## rhombohedral Cd4ZnS5 (cadmium zinc sulfide) (R3m, #160), neutral V_Zn defect, Zn-rich
DFT (r2SCAN) results
total magnetic moment change ΔM: 0.0 μ_B

## hexagonal ThAl3 intermetallic (P63/mmc, #194), (10-10)-oriented surface, top layer Th, then Al
DFT (r2SCAN) results
scalar surface stress ½ Tr f (positive if tensile): 0.1 N/m

## tetragonal CuHg2AlS4 (copper mercury aluminum sulfide) (I-4, #82), Mg_Cu defect, Δμ at the growth limit of lowest defect ΔHf
r2SCAN with HSE06 band edges results
formation energy with the Fermi level at midgap: -0.08 eV

## tetragonal Hf7ZrO16 (hafnium zirconium oxide) (I-4m2, #119), (101)-oriented surface, top layer 2 O, then 2 O and Hf3Zr and, on the other side, top layer 2 O, then 2 O and 4 Hf
DFT (r2SCAN) results
average surface energy: 1.34 J/m^2
offset of occupied surface levels above the VB edge: 0.55 eV
energy separation of unfilled surface states below the conduction-band bottom: 0.10 eV
isotropic part of the mean tensile surface stress: 5.0 N/m